DFT-LDA predicts that tetragonal LiO4Cl [No. 121] has a lowest optical phonon at the zone centre (negative if imaginary) of 162.0 cm⁻¹, a mean electronic relative permittivity of 2.567, a long-wavelength refractive index (mean over directions) of 1.602 and a birefringence (extraordinary less ordinary index) of 0.016.
TASK predicts that PtGe2 [Pnnm] has a density of states within about 0.2 eV of the Fermi level of 0.334 states/eV per atom.
r2SCAN meta-GGA predicts that HfSiGe2O8 [C2/m] has a mean distance from the Si site to its 6 nearest neighbours of 1.807 Å.
r2SCAN meta-GGA gives cubic intermetallic Ca3Y [No. 221] a volume of 40.3 Å³ per atom.
r2SCAN meta-GGA predicts that Sr3Ga2Se6 [I4/mmm] has a density of states within about 0.4 eV of the Fermi level of 0.192 states/eV per atom.
DFT (PBEsol) gives rhombohedral indium aluminum antimonide (InAl6Sb7) [No. 160] a hole mass (harmonic mean over directions) of 0.194 m_e, a shear modulus (Hill average) of 27.61 GPa, a Young's modulus (Hill average) of 70.39 GPa, an elastic constant C11 of 93.67 GPa and an elastic constant C12 of 33.71 GPa.
TM predicts that CsK2As [Fm-3m] has a volume of 34.4 Å³ per atom.
DFT (PBEsol) gives tetragonal intermetallic PdNi2Ga [No. 123] (+1.6% (110) biaxial strain, out-of-plane dimension fixed) (remark: without LO-TO splitting) a highest zone-center phonon of 247 cm⁻¹.
HSE06 hybrid DFT gives tetragonal ordered Cd0.5Zn0.5GeBi2 [No. 82] (ε_biax = -1.5% in the (001) plane) a volume of 32.8 Å³ per atom.
rVV10 predicts that monoclinic TiSe3 (titanium triselenide) [No. 11] (+1.2% [010]/[100] shear strain) has a density of states within about 0.2 eV of the Fermi level of 0.188 states/eV per atom, an energy relative to the unstrained cell of 0.181 meV/atom and a shear stress of 0.227 GPa.
HSE06 hybrid DFT predicts that hexagonal scandium gold germanide (ScAuGe) [No. 186] has a calculated band gap of 0.00 eV.
DFT-LDA predicts that monoclinic cesium gallium scandium oxide (Cs2GaScO4) [No. 10] has a mean electronic relative permittivity of 4.753 and a long-wavelength refractive index (mean over directions) of 2.180.
PET-MAD-S 1.6 (machine-learned potential) gives monoclinic ordered Ti2Mg0.75Cd0.25 [No. 12] a shear modulus (Hill average) of 34.11 GPa, a Young's modulus (Hill average) of 89.49 GPa, a highest zone-centre vibration of the computed cell of 323.4 cm⁻¹, an energy of mixing from Ti2Mg and Ti2Cd in the I4/mmm structure of -15.56 meV/atom, a Poisson's ratio (Hill average) of 0.312 and a longitudinal speed of sound in a polycrystal of 5.434 km/s.
SevenNet-0 (machine-learned potential) predicts that Ga4PAs2Sb [I-4] (-3% uniaxial strain along [110], other dimensions held) has an energy relative to the unstrained cell of 6.226 meV/atom and a uniaxial stress, positive in tension of -2.812 GPa.
HSE06 hybrid DFT gives tetragonal potassium palladium hydride (K2PdH2) [No. 139] a calculated band gap of 1.55 eV.
DFT-LDA gives SnPbSi2CGe3 [Cm] (remark: doubtful: it includes the strain energy of another functional's geometry) an energy of mixing from Sn2Si2CGe3 and Pb2Si2CGe3 in the Cm structure of 14.79 meV/atom.
DFT-LDA predicts that monoclinic NbSe2I2 [No. 12] has a volume of 28.2 Å³ per atom.
PBEsol+SOC gives monoclinic silver manganese oxide (AgMnO2) [No. 12] (remark: not the ground state) a magnetic moment of 1.00 μB per atom.
r2SCAN+SOC predicts that rhombohedral yttrium silver carbide (Y2AgC) [No. 166] has a calculated band gap of 0.00 eV.
r2SCAN meta-GGA predicts that monoclinic Sn3GaIn2Zn2Sr2 [No. 5] (remark: without LO-TO splitting) has a highest zone-center phonon of 195 cm⁻¹.
TASK predicts that triclinic Bi3RbCs2Te2SSe3 [No. 1] (remark: doubtful) has a hole mass (harmonic mean over directions) of 0.950 m_e.
DFT (PBEsol) gives tetragonal intermetallic LaY4Cu [No. 123] (using the LaY4Ag cell parameters) a density of states within about 0.2 eV of the Fermi level of 1.553 states/eV per atom, a Drude plasma energy (mean over directions) of 3.260 eV, a Drude plasma energy (in the basal plane) of 3.675 eV, a Drude plasma energy (along c) of 2.205 eV, a resistivity times mean free path, ρλ (mean over directions) of 13.52 10⁻¹⁶ Ω m² and a resistivity times mean free path, ρλ (in the basal plane) of 11.42 10⁻¹⁶ Ω m².
rVV10 gives monoclinic CuF3 (copper(III) fluoride) [No. 12] (-2.4% (001) biaxial strain, out-of-plane dimension fixed) a magnetic moment of 0.50 μB per atom.
DFT-LDA gives scheelite zirconium germanate a lowest optical phonon at the zone centre (negative if imaginary) of 170.1 cm⁻¹.